Calculated properties

With DFT (LDA), we obtain for F replacing S (F_S) in Cu3AsS4 (#215) (1-in-16 replacement) an energy of substitution of -1.80 eV.